Within r²SCAN with spin-orbit coupling, orthorhombic barium magnesium silicide BaMgSi (Pnma) is found to have a band gap by r2SCAN with spin-orbit coupling of 0.27 eV.
Within r²SCAN with spin-orbit coupling, rhombohedral IrF6 (iridium(VI) fluoride) (R-3) (spins: c) is found to have a band gap by r2SCAN with spin-orbit coupling of 1.19 eV.